hybrid DFT (HSE06) run on Ba3ZnInGe2 (#15) finished: theoretical band-gap energy = 0.00 eV
r2SCAN-L run on TaSnSe2 (P-6m2), (11-20) surface, 10.2 Å film finished: theoretical band-gap energy = 0.00 eV
HSE12s run on Ba2Au6AgZn (C2/m), (010) surface, 13.8 Å film finished: theoretical band-gap energy = 0.00 eV
WC run on BaCuZn2(11-20) surface (#166), 4.3 Å film finished: theoretical band-gap energy = 0.00 eV